Simulation summary

| Compound | Symmetry | Case | Theory | Remark | Result | observed |
|---|---|---|---|---|---|---|
| As3 Ga4 In1 P2 | I$\bar{4}$m2, #119 | - | DD-r2SCANH | - | calculated widest gap near the Fermi level 1.568 eV; calculated gap between filled and empty levels 1.568 eV | - |
| cinnabar-phase cadmium telluride | - | Ca on the Cd site, 3.7% Ca | r2SCAN0 | - | calculated widest gap near the Fermi level 1.972 eV; calculated gap between filled and empty levels 1.972 eV | undoped CdTe (phase not stated): band gap 1.5 eV (unstressed) |
| strontium hafnate (SrHfO$_{3}$) | R$\bar{3}$c, #167 | - | evGW@r2SCAN | - | calculated widest gap near the Fermi level 6.263 eV; calculated gap between filled and empty levels 6.263 eV | SrHfO3 (cubic perovskite, Pm-3m): band gap 6.1 eV |
| Hf4 S2 Se5 Te1 | Pm, #6 | O on the Se site (site 5 of 5), 1 in 10 | HSE06+D3(BJ) | - | calculated widest gap near the Fermi level 0.495 eV; calculated gap between filled and empty levels 0.495 eV | - |
| Sc5Al3N8 | P4mm | neutral O interstitial, 32-atom cell | DFT-r2SCAN | - | calculated widest gap near the Fermi level 0.769 eV; calculated gap between filled and empty levels 0.769 eV | - |
| perovskite YGaO$_{3}$ | - | - | DD-r2SCANH | - | calculated widest gap near the Fermi level 6.956 eV; calculated gap between filled and empty levels 6.956 eV | - |
| Mg2 Se1 Te1 | Cm, #8 | - | DFT (LDA) | - | calculated widest gap near the Fermi level 2.043 eV; calculated gap between filled and empty levels 2.043 eV | - |
| Cd3 Pb4 S7 | Cm, #8 | neutral missing Cd atom (site 3 of 3), 42-atom cell | DFT-HSE06 | doubtful: the k-mesh, or the interpolation on it, may be too coarse | calculated widest gap near the Fermi level 1.460 eV | - |